Simulation summary

We ran rev-vdW-DF2 on N substituting for Se beside an empty Se site in the other Se sublayer of an unsupported 2H-WSe₂ monolayer (remark: a lower bound, as the guest's own compounds aren't counted; not checked against measurements) and found that its E_f (q = 0, W-rich, μ_N from N₂ gas) is 1.71 eV and its E_f (q = 0, Se-rich, μ_N from N₂ gas) is 3.19 eV.
We ran r²SCAN+rVV10 on a vacancy of W in free-standing monolayer WS2 (2H) under 2% biaxial tension (remark: depends on the cell's size; not checked against measurements) and found that its E^f[D^0] with bcc W as the W reservoir is 6.44 eV, its zero-charge formation energy in W-rich growth conditions is 6.44 eV and its zero-charge formation energy in S-rich growth conditions is 3.93 eV.
When the H-adatom-decorated vanadium-on-Mo defect in unsupported monolayer MoSe₂ (2H phase) is calculated with DFT-HSE06 (remark: the same atoms are lower as another defect; a hybrid suits the metal reservoir poorly; not checked against measurements), the formation energy when neutral (from bcc V, H2 gas and bcc Mo) is 0.67 eV.
We ran DFT-HSE06 on C interstitial within a freestanding 2H-MoTe₂ monolayer (remark: not checked against measurements) and found that its formation energy when neutral (from graphite) is 2.77 eV.
We ran DFT-HSE06 on Cu-for-In substitution in a freestanding monolayer of InSe (remark: a lower bound, as the guest's own compounds aren't counted; not checked against measurements) and found that its E_f (q = 0, In-rich, μ_Cu = μ(fcc Cu)) is 1.49 eV and its E_f (q = 0, Se-rich, μ_Cu = μ(fcc Cu)) is 0.20 eV.
We ran DFT-HSE06 on a nearest-neighbor O_S–O_S pair on opposite sides of a free-standing 2H-MoS₂ monolayer (remark: not checked against measurements) and found that its neutral formation energy with elemental references O₂ gas and α-sulfur is -2.19 eV.
When Se substitutional at the S site of freestanding single-layer 1T-SnS₂ is calculated with rev-vdW-DF2 (remark: not checked against measurements), the neutral formation energy referenced to solid Se and α-S is 0.18 eV.
When Bi on B's site in free-standing monolayer h-BN is calculated with r²SCAN+rVV10 (remark: depends on the cell's size; not checked against measurements), the neutral formation energy referenced to solid Bi and α-B is 5.40 eV.